DFT results

With r²SCAN, we obtain for Hf₀.₅Zr₀.₅O₂:Ce (Pca2₁, Ce on 6.25% of cation sites) (clamped to the polar phase's (001) plane at +3% biaxial strain, in its own lowest orientation, one quasi-random Hf15Zr15Ce2O64 cell) (remark: not checked against measurements) an energy relative to the polar Pca21 film of -21.3 meV per formula unit. With r²SCAN, we obtain for monoclinic ZrO₂, space group P21/c (clamped to the polar phase's (011) plane at -2% biaxial strain, in its own lowest orientation) (remark: not checked against measurements) an energy relative to the polar Pca21 film of -48.4 meV per formula unit.